At the G0W0@ωB97X-D3(BJ)//ωB97X-D3(BJ) level, gaseous Se(SiH3)Cl (name: chloro(silyl)selenium) (remark: not checked against measurements) shows a BE of occupied level 9 (levels counted from the highest, degeneracies grouped) of 21.7 eV and a BE of occupied level 10 (levels counted from the highest, degeneracies grouped) of 26.0 eV.
At the G0W0@ωB97X-D3(BJ)//ωB97X-D3(BJ) level, gaseous CCl2Br2 (name: dibromodichloromethane) (remark: not checked against measurements) shows a BE of occupied level 9 (levels counted from the highest, degeneracies grouped) of 20.1 eV, a BE of occupied level 10 (levels counted from the highest, degeneracies grouped) of 25.3 eV, a BE of occupied level 11 (levels counted from the highest, degeneracies grouped) of 26.1 eV and a BE of occupied level 12 (levels counted from the highest, degeneracies grouped) of 29.0 eV.